First-principles data

compound & symmetry & method & wavenumber of the lowest-lying optical phonon at the Brillouin zone centre (negative if imaginary) [cm⁻¹] \\
\hline
CaLaO$_4$ & Cm & MACE-MPA-0 (machine-learned potential) & 109.4 \\
La$_2$RuFeSi$_4$ & Amm2 & MACE-MPA-0 (machine-learned potential) & 91.03 \\
MgAg$_2$GeSe$_4$ & I$\bar{4}$ & r2SCAN & 20.82 \\
Cs2BaI4 & C2/m & PET-MAD-S 1.6 (machine-learned potential) & 31.35 \\